{"compound": "Mg₂TaO₃", "space_group": "P3̄m1, no. 164", "method": "SevenNet-0 (machine-learned potential)", "formation energy [eV/atom]": -2.25}
{"compound": "bct indium", "system": "+2% uniaxial strain along [001]", "experiment": "unstrained In (I4/mmm): refractive index 1.29 (at 600 nm, 298 K)", "method": "AM05", "reflectance at 589 nm [%]": 88.37, "refractive index at 589 nm": 1.129, "extinction coefficient at 589 nm": 5.857, "refractive index at 193 nm": 0.122, "extinction coefficient at 193 nm": 1.746}
{"compound": "Ag₇Zr₆F₃₁", "space_group": "R3̄, no. 148", "system": "+1% uniaxial strain along [11-20], other dimensions held", "method": "DFT-PBEsol", "electron effective mass [m_e]": 0.68}
{"compound": "C₁₂H₁₆NiO₂S₈", "space_group": "P1̄, no. 2", "method": "r²SCAN+D3(BJ)", "remark": "without LO-TO splitting", "highest zone-center phonon [cm-1]": 3130}